Computed values

* hydroxylated (101) face of α-cristobalite SiO₂ with 4.9 OH nm⁻² present as single silanols, band of the O-H stretch of weakly hydrogen-bonded OH bonded to Si and Sn (one mode per cell) at the reacting site after the step Sn-O-H* + HfCl4 → Sn-O-HfCl3* + HCl (earlier: SnCl4 binds at O-H and loses Cl as HCl, then H2O replaces the grafted group's Cl with OH, releasing HCl (three times)), supercell cross-section 1.6 nm²: DFT (PBEsol) (remark: such values missed their lab check in r2SCAN+rVV10; the product may have lower forms) harmonic wavenumber 3322 cm-1